Simulation summary

| Formula | Case | Theory | Remark | Base-10 logarithm of the uptake rate on Mo(110) relative to Si3N4 at 150 °C | Base-10 logarithm of the uptake rate on Mo(110) relative to Si3N4 at 250 °C | Base-10 logarithm of the uptake rate on Mo(110) relative to Si3N4 at 350 °C |
|---|---|---|---|---|---|---|
| bare Mo(110) versus amorphous Si3N4 with 4.3 NH2 and 4.3 NH per nm² | initial uptake of bis(tert-butylimido)bis(dimethylamido)molybdenum with no inhibitor, precursor at 10 Pa | transition-state theory on r²SCAN+rVV10 (no better than guessing on published processes) | this method missed its lab check on sticking probabilities; first steps on ideal surfaces, not a film's selectivity; one patch of a glass that a learned potential made; the slab has a lower form; this approach missed its lab check on selectivity; uptake on Mo(110) may be too high | 4.6 | 5.5 | 6.0 |